Compound; Case; Functional; Remark; Result
chlorine-terminated silicon (100) in the 2×1 reconstruction (one Cl at each end of every dimer); one impact of a neutral 35 eV Ar atom, incident along the normal, aimed at a point 0.1 Å from the highest atom, which is Cl, on a line that passes 0.10 Å from Cl 1.9 Å above the top and 0.67 Å from Si at the top, slab at 0 K, depths below the host's highest atom, negative above it; r2SCAN molecular dynamics; one trajectory, not a mean; "slab kinetic energy at 1 fs 0.00 eV; slab kinetic energy at 6 fs 0.00 eV; slab kinetic energy at 11 fs 0.01 eV; slab kinetic energy at 16.2 fs 0.47 eV; slab kinetic energy at 21.4 fs 6.91 eV; slab kinetic energy at 26 fs 19.33 eV"
clean Pt(111) surface; one impact of a neutral 6.8 eV Xe atom, target at 0 K, bombarded at 45° to the normal, line of incidence 1.53 and 1.54 Å from two Pt atoms in the top surface plane, depth zero at the highest host atom, negative on the vacuum side; r2SCAN molecular dynamics; one trajectory, not a mean; "slab kinetic energy at 1.3 fs 0.00 eV; slab kinetic energy at 24 fs 0.00 eV; slab kinetic energy at 44.4 fs 0.00 eV; slab kinetic energy at 64.9 fs 0.00 eV; slab kinetic energy at 85.6 fs 0.01 eV; slab kinetic energy at 107.6 fs 0.14 eV"
clean W(100) surface; one impact of a neutral 25 eV He atom, 0° off-normal, 0 K slab, initial line of flight 0.77 Å from W in the top layer and 1.23 Å from W at z = 1.5 Å, depth z positive into the slab from the outermost host atom; r2SCAN molecular dynamics; one trajectory, not a mean; "slab kinetic energy at 0.4 fs 0.00 eV; slab kinetic energy at 2.2 fs 0.00 eV; slab kinetic energy at 4.1 fs 0.00 eV; slab kinetic energy at 6 fs 0.00 eV; slab kinetic energy at 8.1 fs 0.05 eV; slab kinetic energy at 10.4 fs 0.62 eV"